Calculated properties

formula	symmetry	case	functional	isomer shift δ(¹²¹Sb) [mm/s]
CsSb(SO4)2	P-3	-	r²SCAN, calibrated	-12.93
LiSb4Se4S4	F-43m	element: Sb	r²SCAN+rVV10, calibrated	-5.14